First-principles data

Si-substituted rutile TiO2 (1 Si_Ti per 8-f.u. cell) (film with +2% biaxial strain in the (001) plane, C2 symmetry, ideal rutile frame with a ≤ b) was studied in PBEsol (remark: the same calculation in r2SCAN+rVV10 missed its lab check; functionals disagree on how polar it is; the cell is polar, so this may be a frozen ferroelectric's response; r2SCAN+rVV10 missed a lab check of how strain shifts anatase's soft mode; undoped rutile TiO2 comes out much too soft), where its soft-mode frequency along the a axis equals 87 cm^-1, its soft-mode wavenumber along b equals 87 cm^-1, its soft-mode frequency along the c axis equals 119 cm^-1, its soft-mode dielectric strength normalised to the sum over all polar phonons (E ∥ a) equals 0.13, its soft-mode fraction of the ionic dielectric constant along b equals 0.13 and its proportion of the ionic dielectric response along c arising from the soft phonon equals 0.22.
Within PBEsol, perovskite-type SrTiO3 ((110) film clamped to the lattice of SrIrO3, space group Cc, pseudocubic axes a ≤ b) (remark: the same calculation in r2SCAN+rVV10 missed its lab check; the cell is polar, so this may be a frozen ferroelectric's response; r2SCAN+rVV10 missed a lab check of how strain shifts anatase's soft mode; omits the quantum motion that keeps real SrTiO3 non-polar) is found to have a soft-mode frequency along the a axis of 47 cm^-1, a soft-mode wavenumber along b of 47 cm^-1, a soft-mode frequency along the c axis of 34 cm^-1, a soft-mode dielectric strength normalised to the sum over all polar phonons (E ∥ a) of 0.14, a soft-mode fraction of the ionic dielectric constant along b of 0.14 and a proportion of the ionic dielectric response along c arising from the soft phonon of 0.25.
Within LDA, anatase TiO2 with 3 Sn for Ti in 8 formula units (one quasi-random cell, stress-free, space group P2, the ideal anatase cell's axes a ≤ b) (remark: the same calculation in r2SCAN+rVV10 missed its lab check) is found to have a soft-mode frequency along the a axis of 123 cm^-1, a soft-mode wavenumber along b of 123 cm^-1, a soft-mode frequency along the c axis of 308 cm^-1, a soft-mode dielectric strength normalised to the sum over all polar phonons (E ∥ a) of 0.19, a soft-mode fraction of the ionic dielectric constant along b of 0.19 and a proportion of the ionic dielectric response along c arising from the soft phonon of 0.28.
Within LDA, a rutile TiO2 supercell (8 formula units) containing 1 interstitial H plus 1 Lu substituting for Ti (most stable of the configurations tested, unstressed P1 structure, axes as in ideal rutile with a ≤ b) (remark: the same calculation in r2SCAN+rVV10 missed its lab check; undoped rutile TiO2 comes out much too soft) is found to have a soft-mode frequency along the a axis of 177 cm^-1, a soft-mode wavenumber along b of 177 cm^-1, a soft-mode frequency along the c axis of 104 cm^-1, a soft-mode dielectric strength normalised to the sum over all polar phonons (E ∥ a) of 0.32, a soft-mode fraction of the ionic dielectric constant along b of 0.61 and a proportion of the ionic dielectric response along c arising from the soft phonon of 0.22.
Within PBEsol, TiO2 in the anatase structure with Ti-site substitution of 5 Hf per 8 f.u. (SQS, no configurational averaging, zero stress, space group: P2, axes: ideal anatase cell, a ≤ b) (remark: the same calculation in r2SCAN+rVV10 missed its lab check) is found to have a soft-mode frequency along the a axis of 242 cm^-1, a soft-mode wavenumber along b of 242 cm^-1, a soft-mode frequency along the c axis of 301 cm^-1, a soft-mode dielectric strength normalised to the sum over all polar phonons (E ∥ a) of 0.15, a soft-mode fraction of the ionic dielectric constant along b of 0.15 and a proportion of the ionic dielectric response along c arising from the soft phonon of 0.45.
Within r2SCAN+rVV10, perovskite-type LaScO3 (P-1 phase, (110) film, biaxial strain of 0%, a ≤ b in pseudocubic notation) (remark: this method missed its lab check; r2SCAN+rVV10 missed a lab check of how strain shifts anatase's soft mode) is found to have a soft-mode frequency along the a axis of 140 cm^-1, a soft-mode wavenumber along b of 160 cm^-1, a soft-mode frequency along the c axis of 160 cm^-1, a soft-mode dielectric strength normalised to the sum over all polar phonons (E ∥ a) of 0.58, a soft-mode fraction of the ionic dielectric constant along b of 0.29 and a proportion of the ionic dielectric response along c arising from the soft phonon of 0.28.
Within PBEsol, the 8-formula-unit anatase TiO2 cell containing 2 substitutional Sc_Ti and 2 interstitial H_i (lowest-energy arrangement identified, zero stress, space group P-1, ideal anatase cell setting with a ≤ b) (remark: the same calculation in r2SCAN+rVV10 missed its lab check) is found to have a soft-mode frequency along the a axis of 136 cm^-1, a soft-mode wavenumber along b of 71 cm^-1, a soft-mode frequency along the c axis of 270 cm^-1, a soft-mode dielectric strength normalised to the sum over all polar phonons (E ∥ a) of 0.11, a soft-mode fraction of the ionic dielectric constant along b of 0.15 and a proportion of the ionic dielectric response along c arising from the soft phonon of 0.13.
Within PBEsol, In/Cl co-substituted rutile TiO2 (2 Ti-site In and 2 O-site Cl per 8 f.u.) (lowest arrangement found, stress-free, space group Imma, the ideal rutile cell's axes a ≤ b) (remark: the same calculation in r2SCAN+rVV10 missed its lab check; undoped rutile TiO2 comes out much too soft) is found to have a soft-mode frequency along the a axis of 55 cm^-1, a soft-mode wavenumber along b of 55 cm^-1, a soft-mode frequency along the c axis of 201 cm^-1, a soft-mode dielectric strength normalised to the sum over all polar phonons (E ∥ a) of 0.78, a soft-mode fraction of the ionic dielectric constant along b of 0.78 and a proportion of the ionic dielectric response along c arising from the soft phonon of 0.19.
Within PBEsol, Sc-doped rutile TiO2 (3 Sc on Ti sites and 1 on interstitial sites per 12 f.u.) (most stable of the configurations tested, unstressed P1 structure, axes as in ideal rutile with a ≤ b) (remark: the same calculation in r2SCAN+rVV10 missed its lab check; the rutile cell can't hold a distortion that may lower it; undoped rutile TiO2 comes out much too soft) is found to have a soft-mode frequency along the a axis of 88 cm^-1, a soft-mode wavenumber along b of 200 cm^-1, a soft-mode frequency along the c axis of 72 cm^-1, a soft-mode dielectric strength normalised to the sum over all polar phonons (E ∥ a) of 0.11, a soft-mode fraction of the ionic dielectric constant along b of 0.17 and a proportion of the ionic dielectric response along c arising from the soft phonon of 0.22.
Within LDA, perovskite-type SrHfO3 (-2% biaxial strain in the (110) film plane, Pnma symmetry, axes of the pseudocubic cell with a ≤ b) (remark: the same calculation in r2SCAN+rVV10 missed its lab check; r2SCAN+rVV10 missed a lab check of how strain shifts anatase's soft mode) is found to have a soft-mode frequency along the a axis of 175 cm^-1, a soft-mode wavenumber along b of 175 cm^-1, a soft-mode frequency along the c axis of 145 cm^-1, a soft-mode dielectric strength normalised to the sum over all polar phonons (E ∥ a) of 0.18, a soft-mode fraction of the ionic dielectric constant along b of 0.18 and a proportion of the ionic dielectric response along c arising from the soft phonon of 0.16.
Si-substituted rutile TiO2 (4 Si_Ti per 8-f.u. cell) (SQS, no configurational averaging, zero stress, space group: Cm, axes: ideal rutile cell, a ≤ b) was studied in LDA (remark: the same calculation in r2SCAN+rVV10 missed its lab check; the cell is polar, so this may be a frozen ferroelectric's response; undoped rutile TiO2 comes out much too soft), where its soft-mode frequency along the a axis equals 207 cm^-1, its soft-mode wavenumber along b equals 207 cm^-1, its soft-mode frequency along the c axis equals 282 cm^-1, its soft-mode dielectric strength normalised to the sum over all polar phonons (E ∥ a) equals 0.18, its soft-mode fraction of the ionic dielectric constant along b equals 0.18 and its proportion of the ionic dielectric response along c arising from the soft phonon equals 0.14.
a perovskite (SrHfO3)_8 cell with 2 H inserted interstitially and 1 of the Sr sites left empty (Pm-symmetry configuration, lowest in energy of those found, stress σ = 0, pseudocubic directions with c ≥ b ≥ a) was studied in PBEsol (remark: the same calculation in r2SCAN+rVV10 missed its lab check), where its soft-mode frequency along the a axis equals 81 cm^-1, its soft-mode wavenumber along b equals 174 cm^-1, its soft-mode frequency along the c axis equals 214 cm^-1, its soft-mode dielectric strength normalised to the sum over all polar phonons (E ∥ a) equals 0.15, its soft-mode fraction of the ionic dielectric constant along b equals 0.17 and its proportion of the ionic dielectric response along c arising from the soft phonon equals 0.14.
rutile TiO2 with 2 Sc_Ti and 1 V_O per 12-f.u. cell (lowest-energy config. found, stress = 0, SG Pm, ideal rutile axes a ≤ b) was studied in LDA (remark: the same calculation in r2SCAN+rVV10 missed its lab check; the rutile cell can't hold a distortion that may lower it; the cell is polar, so this may be a frozen ferroelectric's response; undoped rutile TiO2 comes out much too soft), where its soft-mode frequency along the a axis equals 67 cm^-1, its soft-mode wavenumber along b equals 67 cm^-1, its soft-mode frequency along the c axis equals 67 cm^-1, its soft-mode dielectric strength normalised to the sum over all polar phonons (E ∥ a) equals 0.18, its soft-mode fraction of the ionic dielectric constant along b equals 0.18 and its proportion of the ionic dielectric response along c arising from the soft phonon equals 0.10.
Within r2SCAN+rVV10, zinc- and fluorine-doped TiO2 anatase (1 Zn in place of titanium and 2 F in place of oxygen in 8 formula units) (lowest-energy arrangement identified, zero stress, space group P-42m, ideal anatase cell setting with a ≤ b) (remark: this method missed its lab check) is found to have a soft-mode frequency along the a axis of 68 cm^-1, a soft-mode wavenumber along b of 68 cm^-1, a soft-mode frequency along the c axis of 300 cm^-1, a soft-mode dielectric strength normalised to the sum over all polar phonons (E ∥ a) of 0.14, a soft-mode fraction of the ionic dielectric constant along b of 0.14 and a proportion of the ionic dielectric response along c arising from the soft phonon of 0.29.
the 8-formula-unit anatase TiO2 cell containing 2 substitutional Al_Ti and 2 interstitial H_i (stress-free P21 structure, lowest-energy arrangement identified, parent anatase axes, a ≤ b) was studied in LDA (remark: the same calculation in r2SCAN+rVV10 missed its lab check), where its soft-mode frequency along the a axis equals 264 cm^-1, its soft-mode wavenumber along b equals 264 cm^-1, its soft-mode frequency along the c axis equals 324 cm^-1, its soft-mode dielectric strength normalised to the sum over all polar phonons (E ∥ a) equals 0.20, its soft-mode fraction of the ionic dielectric constant along b equals 0.20 and its proportion of the ionic dielectric response along c arising from the soft phonon equals 0.21.
Within r2SCAN+rVV10, TiO2 (anatase, 8 f.u.) with V on 2 of the Ti sites and N on 2 of the O sites (stress-free P21 structure, lowest-energy arrangement identified, parent anatase axes, a ≤ b) (remark: this method missed its lab check; the cell is polar, so this may be a frozen ferroelectric's response) is found to have a soft-mode frequency along the a axis of 246 cm^-1, a soft-mode wavenumber along b of 246 cm^-1, a soft-mode frequency along the c axis of 287 cm^-1, a soft-mode dielectric strength normalised to the sum over all polar phonons (E ∥ a) of 0.11, a soft-mode fraction of the ionic dielectric constant along b of 0.11 and a proportion of the ionic dielectric response along c arising from the soft phonon of 0.44.
TiO2 in the anatase structure with Ti-site substitution of 1 Zr per 8 f.u. ((101) film at +2% biaxial strain, space group P1, the ideal anatase cell's axes) was studied in LDA (remark: the same calculation in r2SCAN+rVV10 missed its lab check; the cell is polar, so this may be a frozen ferroelectric's response; r2SCAN+rVV10 missed a lab check of how strain shifts anatase's soft mode), where its soft-mode frequency along the a axis equals 126 cm^-1, its soft-mode wavenumber along b equals 69 cm^-1, its soft-mode frequency along the c axis equals 291 cm^-1, its soft-mode dielectric strength normalised to the sum over all polar phonons (E ∥ a) equals 0.14, its soft-mode fraction of the ionic dielectric constant along b equals 0.32 and its proportion of the ionic dielectric response along c arising from the soft phonon equals 0.28.
Within r2SCAN+rVV10, perovskite SrTiO3 with 5 Hf for Ti in 8 formula units (one quasi-random cell, stress-free, space group P1, pseudocubic axes a ≤ b ≤ c) (remark: this method missed its lab check; the cell is polar, so this may be a frozen ferroelectric's response; omits the quantum motion that keeps real SrTiO3 non-polar) is found to have a soft-mode frequency along the a axis of 161 cm^-1, a soft-mode wavenumber along b of 80 cm^-1, a soft-mode frequency along the c axis of 80 cm^-1, a soft-mode dielectric strength normalised to the sum over all polar phonons (E ∥ a) of 0.11, a soft-mode fraction of the ionic dielectric constant along b of 0.12 and a proportion of the ionic dielectric response along c arising from the soft phonon of 0.17.
a (001)-stacked superlattice of MgO and CaO, both in the sodium chloride structure (2/2 cation-layer repeat, stress σ = 0, SG P4/nmm, axes apc ≤ bpc) was studied in r2SCAN+rVV10 (remark: this method missed its lab check), where its soft-mode frequency along the a axis equals 112 cm^-1, its soft-mode wavenumber along b equals 112 cm^-1, its soft-mode frequency along the c axis equals 295 cm^-1, its soft-mode dielectric strength normalised to the sum over all polar phonons (E ∥ a) equals 0.92, its soft-mode fraction of the ionic dielectric constant along b equals 0.92 and its proportion of the ionic dielectric response along c arising from the soft phonon equals 0.27.
a perovskite SrTiO3 supercell of 8 formula units with 1 Ti replaced by Sc and another 1 by Nb (lowest-energy configuration found, zero stress, space group P1, pseudocubic axes with a ≤ b ≤ c) was studied in r2SCAN+rVV10 (remark: this method missed its lab check; functionals give different space groups; the cell is polar, so this may be a frozen ferroelectric's response; omits the quantum motion that keeps real SrTiO3 non-polar), where its soft-mode frequency along the a axis equals 134 cm^-1, its soft-mode wavenumber along b equals 44 cm^-1, its soft-mode frequency along the c axis equals 44 cm^-1, its soft-mode dielectric strength normalised to the sum over all polar phonons (E ∥ a) equals 0.26, its soft-mode fraction of the ionic dielectric constant along b equals 0.13 and its proportion of the ionic dielectric response along c arising from the soft phonon equals 0.11.
rutile TiO2 with 1 Mg for Ti and 1 O vacancy in 8 formula units (lowest arrangement found, (101) film clamped to the lattice of IrO2, space group P1, the ideal rutile cell's axes) was studied in r2SCAN+rVV10 (remark: this method missed its lab check; for one orientation of the dopants; r2SCAN+rVV10 missed a lab check of how strain shifts anatase's soft mode; undoped rutile TiO2 comes out much too soft), where its soft-mode frequency along the a axis equals 92 cm^-1, its soft-mode wavenumber along b equals 225 cm^-1, its soft-mode frequency along the c axis equals 122 cm^-1, its soft-mode dielectric strength normalised to the sum over all polar phonons (E ∥ a) equals 0.16, its soft-mode fraction of the ionic dielectric constant along b equals 0.22 and its proportion of the ionic dielectric response along c arising from the soft phonon equals 0.24.
Sr3Hf2O7 (Ruddlesden-Popper) ((001) film at 0% biaxial strain, space group Cmc21, the ideal Ruddlesden-Popper cell's axes a ≤ b) was studied in PBEsol (remark: the same calculation in r2SCAN+rVV10 missed its lab check; r2SCAN+rVV10 missed a lab check of how strain shifts anatase's soft mode), where its soft-mode frequency along the a axis equals 123 cm^-1, its soft-mode wavenumber along b equals 123 cm^-1, its soft-mode frequency along the c axis equals 147 cm^-1, its soft-mode dielectric strength normalised to the sum over all polar phonons (E ∥ a) equals 0.16, its soft-mode fraction of the ionic dielectric constant along b equals 0.16 and its proportion of the ionic dielectric response along c arising from the soft phonon equals 0.16.
rutile TiO2 with 2 Nd for Ti and 1 O vacancy in 8 formula units (lowest arrangement found, stress-free, space group P1, the ideal rutile cell's axes a ≤ b) was studied in LDA (remark: the same calculation in r2SCAN+rVV10 missed its lab check; the rutile cell is partly reconstructed; undoped rutile TiO2 comes out much too soft), where its soft-mode frequency along the a axis equals 187 cm^-1, its soft-mode wavenumber along b equals 249 cm^-1, its soft-mode frequency along the c axis equals 137 cm^-1, its soft-mode dielectric strength normalised to the sum over all polar phonons (E ∥ a) equals 0.12, its soft-mode fraction of the ionic dielectric constant along b equals 0.10 and its proportion of the ionic dielectric response along c arising from the soft phonon equals 0.17.
a (001) superlattice of anatase TiO2 and GeO2 (1 and 1 cation planes in turn, stress-free, space group I-4m2, the ideal anatase cell's axes a ≤ b) was studied in PBEsol (remark: the same calculation in r2SCAN+rVV10 missed its lab check), where its soft-mode frequency along the a axis equals 307 cm^-1, its soft-mode wavenumber along b equals 307 cm^-1, its soft-mode frequency along the c axis equals 387 cm^-1, its soft-mode dielectric strength normalised to the sum over all polar phonons (E ∥ a) equals 0.26, its soft-mode fraction of the ionic dielectric constant along b equals 0.26 and its proportion of the ionic dielectric response along c arising from the soft phonon equals 0.11.
Within r2SCAN+rVV10, rutile TiO2 with 1 Sc for Ti and 1 P for Ti in 8 formula units (lowest arrangement found, stress-free, space group Cm, the ideal rutile cell's axes a ≤ b) (remark: this method missed its lab check; the cell is polar, so this may be a frozen ferroelectric's response; undoped rutile TiO2 comes out much too soft) is found to have a soft-mode frequency along the a axis of 65 cm^-1, a soft-mode wavenumber along b of 65 cm^-1, a soft-mode frequency along the c axis of 123 cm^-1, a soft-mode dielectric strength normalised to the sum over all polar phonons (E ∥ a) of 0.45, a soft-mode fraction of the ionic dielectric constant along b of 0.45 and a proportion of the ionic dielectric response along c arising from the soft phonon of 0.12.
perovskite SrTiO3 with 1 Ce for Ti in 8 formula units (stress-free, space group R3, pseudocubic axes a ≤ b ≤ c) was studied in PBEsol (remark: the same calculation in r2SCAN+rVV10 missed its lab check; the cell is polar, so this may be a frozen ferroelectric's response; omits the quantum motion that keeps real SrTiO3 non-polar), where its soft-mode frequency along the a axis equals 161 cm^-1, its soft-mode wavenumber along b equals 161 cm^-1, its soft-mode frequency along the c axis equals 161 cm^-1, its soft-mode dielectric strength normalised to the sum over all polar phonons (E ∥ a) equals 0.14, its soft-mode fraction of the ionic dielectric constant along b equals 0.14 and its proportion of the ionic dielectric response along c arising from the soft phonon equals 0.14.
Within PBEsol, rutile TiO2 with 2 Al_Ti and 1 V_O per 16-f.u. cell (lowest-energy configuration found, (110) film epitaxially strained to MoO2, space group P1, axes of the ideal rutile cell with a ≤ b) (remark: the same calculation in r2SCAN+rVV10 missed its lab check; the rutile cell can't hold a distortion that may lower it; functionals disagree on whether it's polar; for one orientation of the dopants; the cell is polar, so this may be a frozen ferroelectric's response; r2SCAN+rVV10 missed a lab check of how strain shifts anatase's soft mode; undoped rutile TiO2 comes out much too soft) is found to have a soft-mode frequency along the a axis of 40 cm^-1, a soft-mode wavenumber along b of 40 cm^-1, a soft-mode frequency along the c axis of 63 cm^-1, a soft-mode dielectric strength normalised to the sum over all polar phonons (E ∥ a) of 0.61, a soft-mode fraction of the ionic dielectric constant along b of 0.57 and a proportion of the ionic dielectric response along c arising from the soft phonon of 0.45.
Within PBEsol, anatase-phase TiO2 ((100) thin film, 0% in-plane biaxial strain, I41/amd, in the ideal anatase cell setting) (remark: the same calculation in r2SCAN+rVV10 missed its lab check; r2SCAN+rVV10 missed a lab check of how strain shifts anatase's soft mode) is found to have a soft-mode frequency along the a axis of 226 cm^-1, a soft-mode wavenumber along b of 226 cm^-1, a soft-mode frequency along the c axis of 326 cm^-1, a soft-mode dielectric strength normalised to the sum over all polar phonons (E ∥ a) of 0.82, a soft-mode fraction of the ionic dielectric constant along b of 0.82 and a proportion of the ionic dielectric response along c arising from the soft phonon of 1.
Within r2SCAN+rVV10, defective BaTiO3 in the perovskite structure with 1 O vacancy and 1 Ti-site Ba per 8 f.u. (most stable configuration found, fully relaxed, monoclinic Cm, pseudocubic a ≤ b ≤ c) (remark: this method missed its lab check; the cell is polar, so this may be a frozen ferroelectric's response) is found to have a soft-mode frequency along the a axis of 28 cm^-1, a soft-mode wavenumber along b of 28 cm^-1, a soft-mode frequency along the c axis of 155 cm^-1, a soft-mode dielectric strength normalised to the sum over all polar phonons (E ∥ a) of 0.10, a soft-mode fraction of the ionic dielectric constant along b of 0.10 and a proportion of the ionic dielectric response along c arising from the soft phonon of 0.16.
Ruddlesden-Popper Ba3Hf2O7 ((001) film at 0% biaxial strain, space group I4/mmm, the ideal Ruddlesden-Popper cell's axes a ≤ b) was studied in PBEsol (remark: the same calculation in r2SCAN+rVV10 missed its lab check; r2SCAN+rVV10 missed a lab check of how strain shifts anatase's soft mode), where its soft-mode frequency along the a axis equals 99 cm^-1, its soft-mode wavenumber along b equals 99 cm^-1, its soft-mode frequency along the c axis equals 121 cm^-1, its soft-mode dielectric strength normalised to the sum over all polar phonons (E ∥ a) equals 0.26, its soft-mode fraction of the ionic dielectric constant along b equals 0.26 and its proportion of the ionic dielectric response along c arising from the soft phonon equals 0.27.
rutile TiO2 with 2 La_Ti and 1 V_O per 8-f.u. cell ((110) film at a biaxial strain of -2%, lowest-energy atomic arrangement found, space group P1, ideal rutile basis with a ≤ b) was studied in LDA (remark: the same calculation in r2SCAN+rVV10 missed its lab check; the rutile cell is probably only metastable; the rutile cell is partly reconstructed; for one orientation of the dopants; r2SCAN+rVV10 missed a lab check of how strain shifts anatase's soft mode; undoped rutile TiO2 comes out much too soft), where its soft-mode frequency along the a axis equals 226 cm^-1, its soft-mode wavenumber along b equals 226 cm^-1, its soft-mode frequency along the c axis equals 122 cm^-1, its soft-mode dielectric strength normalised to the sum over all polar phonons (E ∥ a) equals 0.08, its soft-mode fraction of the ionic dielectric constant along b equals 0.08 and its proportion of the ionic dielectric response along c arising from the soft phonon equals 0.15.
perovskite (SrTiO3)_4 containing 1 substitutional Ba at Sr positions (epitaxial (001) film, misfit strain +2%, Pm symmetry, a ≤ b in pseudocubic notation) was studied in LDA (remark: the same calculation in r2SCAN+rVV10 missed its lab check; functionals give different space groups; for one orientation of the dopants; the cell is polar, so this may be a frozen ferroelectric's response; r2SCAN+rVV10 missed a lab check of how strain shifts anatase's soft mode; omits the quantum motion that keeps real SrTiO3 non-polar), where its soft-mode frequency along the a axis equals 116 cm^-1, its soft-mode wavenumber along b equals 68 cm^-1, its soft-mode frequency along the c axis equals 128 cm^-1, its soft-mode dielectric strength normalised to the sum over all polar phonons (E ∥ a) equals 0.12, its soft-mode fraction of the ionic dielectric constant along b equals 0.17 and its proportion of the ionic dielectric response along c arising from the soft phonon equals 0.20.